Au3Pd2Zn4 (space group No. 12) | DFT-r2SCAN | electron occupation of the 4d subshell per palladium atom: 9.6 | barycentre of the filled part of the Pd 4d band referenced to the Fermi energy: -3.11 eV | electron occupation of the 5d subshell per gold atom: 9.8 | barycentre of the filled part of the Au 5d band referenced to the Fermi energy: -5.07 eV | electron occupation of the 3d subshell per zinc atom: 10 | barycentre of the filled part of the Zn 3d band referenced to the Fermi energy: -7.71 eV
ordered TiI0.5Br1.5 (space group No. 31) | r²SCAN+U+rVV10 | E_form: -1.34 eV atom⁻¹
F8IK3 (space group No. 139) | DFT-r2SCAN | electron occupation of the 3p subshell per potassium atom: 6.0 | K 3p-band center vs. VBM (occupied states): -10.03 eV | electron occupation of the 5p subshell per iodine atom: 1.8 | I 5p-band center vs. VBM (occupied states): -5.71 eV | electron occupation of the 2p subshell per fluorine atom: 5.6 | F 2p-band center vs. VBM (occupied states): -2.14 eV
AsBiHg (space group No. 63) | r²SCAN+rVV10 | stiffness coefficient c44: 2.9 GPa | stiffness coefficient c55: 13.2 GPa | stiffness coefficient c66: 19.8 GPa
AgCdF6Rb2 (space group No. 139) | DFT-r2SCAN | electron DOS effective mass: 6.5 m0 | conduction band effective density of states Nc at 300 K: 4.2e+20 cm^-3 | energy separation to the next conduction band of the same spin: 3.52 eV | effective hole mass: 1.2 m0 | hole density-of-states effective mass: 1.4 m0 | effective density of states for holes at T = 300 K: 4.1e+19 cm^-3
Ge4Pt3 (space group No. 12) | DFT-r2SCAN | average Bader volume per Pt atom: 20.0 Å3 | average Bader volume per Ge atom: 15.7 Å3
CaPtRhY (space group No. 216) | DFT-r2SCAN | average Bader volume per Ca atom: 12.1 Å3 | average Bader volume per Y atom: 14.7 Å3 | average Bader volume per Rh atom: 25.4 Å3 | average Bader volume per Pt atom: 28.5 Å3
Sr3CoTaO7 (space group Fmm2) | DFT-HSE06 | largest absolute integrated magnetization in any Co atomic sphere: 3.02 μ_B | largest absolute integrated magnetization in any O atomic sphere: 0.16 μ_B
Ga2Pd2SrY (space group No. 164) | DFT-r2SCAN | closest Pd–Ga contact distance: 2.57 Å | closest Y–Pd contact distance: 3.02 Å | closest Sr–Ga contact distance: 3.40 Å
BaLa2Ni9 (space group No. 166) | DFT-r2SCAN | shortest Ni–Ni distance: 2.45 Å | closest La–Ni contact distance: 2.90 Å | closest Ba–Ni contact distance: 2.95 Å
Cl8Co2RbSn (space group No. 148) | r²SCAN+U+rVV10 | E_form: -1.21 eV atom⁻¹
CoGa2O4 (space group Imma) | r²SCAN+U shifted to the HSE06 gap | calculated absorption onset relative to the band gap: 1.29 eV | direct absorption edge (α = 10 μm⁻¹): 4.67 eV | optical absorption coefficient for vertical transitions at a wavelength of 589 nm: 0.00 per μm | ideal solar conversion efficiency of a 0.5 micron thick PV cell without phonon-assisted absorption: 1.0 %